DFT results

formula	symmetry	case	functional	remark	result
PdNiGeSi	Pmc21	Pt substitutional on Ni (PtNi), 1/8 substitution	r2SCAN	-	density of states within about 0.4 eV of the Fermi energy 0.270 states/eV per atom
BiSbSTe2	R3m	nanosheet, 2-layer stack	PBEsol+D3	-	calculated Eg 0.45 eV
CsRbSnBr6	F-43m	(110) surface, 3.9 Å film	MACE-MPA-0 (machine-learned potential)	-	γ_surf 0.09 J/m^2
ordered Cd0.5Hg0.5Te (11-20) surface	R3m	6.9 Å thick layer	PBE+D3(BJ)	-	γ_surf 0.41 J/m^2
Rb3KSe2Br12	P-4m2	-	PET-OMat-S (machine-learned potential)	-	mean atomic volume 35.5 Å³/atom
Fe3Co (010) surface	Cmmm	6.0 Å thick layer	LDA	doubtful: it includes the strain energy of another functional's geometry	γ_surf 2.92 J/m^2
chalcopyrite BeGeP2	-	Li substitutional on Be (LiBe), 1/8 substitution	revPBE	doubtful	net spin magnetisation per cell 0.001 μ_B; highest spin moment of any atom 0.000 μ_B
BeCdZnSe3	P3m1	(11-20) surface, 5.9 Å film	PBEsol+D3(BJ)	-	electron affinity χ 3.84 eV
SnPbF4	P4/mmm	-	PBEsol	-	shear modulus (VRH average) 22.98 GPa; Young's modulus (Voigt–Reuss–Hill average) 62.80 GPa; ω_max(Γ) of the simulation cell 326.9 cm-1; isotropic Poisson ratio (VRH) 0.366; longitudinal wave velocity of the polycrystalline aggregate 4.037 km/s; polycrystalline transverse sound velocity 1.854 km/s
NbWS2Se2	P-6m2	-	LDA	doubtful: it includes the strain energy of another functional's geometry	E_form -0.90 eV/atom
HfZrSe2Te2	P2/m	nanosheet, 2-layer stack	r2SCAN	-	density of states within about 0.2 eV of the Fermi energy 0.147 states/eV per atom
Al6P3Sb2As	Pm	-	TPSS	doubtful: it includes the strain energy of another functional's geometry	enthalpy of mixing ΔH_mix from the Pm end members Al2PAs and Al2PSb 15.47 meV atom⁻¹
Ca2Mn3O8	C2/m	-	r2SCAN	-	average distance between Ca and its 6 nearest neighbours 2.339 Å
ordered Zr0.5Ti0.5Si (100) surface	Pmn21	7.4 Å thick layer	rev-vdW-DF2	doubtful: it includes the strain energy of another functional's geometry	γ_surf 2.09 J/m^2
Hf4CN	Cmmm	-	PBEsol	-	E_form -1.05 eV/atom
ordered MoS1.5Se0.5	Cm	nanosheet, 2-layer stack	HSE06@PBE	doubtful	VBM depth below vacuum 5.94 eV